Computed values

Calculations on Al$_{4}$CoFe$_{3}$ (110) (#123) with RPBE yield an adsorption energy of S by RPBE of -1.82 eV. With r2SCAN meta-GGA, we obtain for Mn$_{3}$Pd$_{5}$ (#65) a shear modulus of 63 GPa and a Young's modulus of 166 GPa.